DFT results

Within PET-OMat-S (machine-learned potential), MgCu2HfO4 [P-6m2] is found to have a lowest Γ-point phonon frequency excluding acoustic modes (imaginary reported as negative) of 30.12 1/cm.
AuCu5Cl6 [R3] was studied in GFN1-xTB (tight binding), where its direction-averaged hole mass mh (harmonic mean) equals 2.500 m0, its Hill shear modulus equals 9.73 GPa, its aggregate Young's modulus Y (VRH) equals 27.59 GPa, its elastic constant C11 equals 67.74 GPa and its elastic constant C12 equals 49.38 GPa.